{"formula": "Sr2NiPdO5", "sg": "Cmc21", "xc": "r2SCAN+U shifted to the HSE06 gap", "refractive index extrapolated to infinite wavelength": 2.36, "clamped-ion dielectric permittivity ε(∞)": 5.58, "589 nm refractive index": 2.62, "birefringence in the long-wavelength limit": 0.253, "589 nm birefringence": 0.331, "direct-transition absorption onset at α = 1 × 10⁴ cm⁻¹ [eV]": 1.92}
{"formula": "orthorhombic VZnO₃", "sg": "Pnma, orthorhombic", "xc": "r2SCAN+U", "ΔH_f [eV atom⁻¹]": -2.1}